compound	system	method	remark	result
aqueous Zr–N bond cleavage by HF and H3O⁺ in the Zr(OH)3-NHZr(OH)3 cluster model of an oxidized zirconium nitride surface	3 more waters included explicitly, 1 mol dm⁻³ etchant with its components already associated, metal first takes up the new ligand	LC-ωPBE-D3(BJ)/SMD//B3LYP-D4	this method missed its lab check; includes the metal's uptake of water; the metal may hold too few waters; forms with a further bridge, which can be much lower, were left out	relative Gibbs energy of the pre-reactive complex (25 °C, separated reactants as zero) -181.4 kJ mol⁻¹; ΔG_TS1 relative to the sum of the isolated reactants (Zr–F bond making, T = 25 °C) -166.1 kJ mol⁻¹; intermediate free energy referenced to the free reactants (bond not yet broken, entering group other than water bonded to the metal, 25 °C) -223.6 kJ mol⁻¹; Gibbs free energy of the product complex relative to the separated reactants at 25 °C -286.5 kJ mol⁻¹
amorphous oxide with a metal composition of In:Ga:Zn = 3:1:1	9 non-hydroxyl O atoms (those within 4 Å of the defect) at interstitial H (charge +1; as a hydroxyl; nearest metals In at 2.6 Å, In at 2.6 Å, In at 2.8 Å, In at 2.9 Å and In at 3.1 Å)	DFT-r2SCAN	not checked against measurements; a learned potential made the glass; without the cell's charged background, about 0.2 eV higher per unit of positive charge	mean initial-state chemical shift in O 1s binding energy with respect to the same sites in the defect-free host 0.12 eV
gas-phase reaction Mo((CH3)3CN)2(N(CH3)2)2 → Mo(CH3C(CH3)N)((CH3)3CN)(N(CH3)2)2 + CH3	-	r2SCAN+rVV10//PBE0-D3(BJ)	not checked against measurements	reaction enthalpy at 298 K 240.8 kJ mol⁻¹
vacuum-separated Hf0.5Zr0.5O2 (100) slab containing 6 cation layers and constructed from the monoclinic structure (space group P21/c)	27 Å² in-plane cell with alternate Hf and Zr layers, 1 O removed and 1 NH substituted at each of the two surfaces	LDA on r2SCAN+rVV10 geometries	not checked against measurements; sensitive to the arrangement of H	absolute vacuum-level difference between the two surfaces 0.02 eV
AlClF adsorbed on Al-terminated Al3Ta(110)	-	optB88-vdW//rev-vdW-DF2	the same calculation in rev-vdW-DF2 missed its lab check	ΔE_form (ref. Al(s), HCl(g), HF(g), H2(g)) -3.66 eV
EtOH adsorbed on hydroxylated wurtzite ZnO(10-10), with 3.0 terminal OH, 3.0 bridging OH and 3.0 H2O per nm²	coverage 0.75 per nm², intact	HSE06-D3//r2SCAN+rVV10	not checked against measurements	E_ads (negative for stable adsorption) -0.77 eV
Al(EtCp)Cl adsorbed on Al-terminated RuAl(100)	-	rev-vdW-DF2	-	shortest adsorbate-to-substrate Al–Ru bond distance 2.39 Å; shortest Al(adsorbate)–Al(surface) bond length 2.78 Å; shortest adsorbate-to-substrate Cl–Al bond distance 2.46 Å; length of the longest C-C bond within the adsorbed species 1.53 Å; d(Al–C) in the adsorbate 2.18 Å; d(Al–Cl) in the adsorbate 2.34 Å
F on O's site in amorphous In-Ga-Zn oxide (In:Ga:Zn = 10:1:1)	at an O site originally bonded to Ga at 1.84 Å, In at 2.04 Å, In at 2.14 Å	HISS	a learned potential made the glass; not checked against measurements; one site in one model; includes a lasting rearrangement of the glass	E_CBM - E(+1/−1) -0.52 eV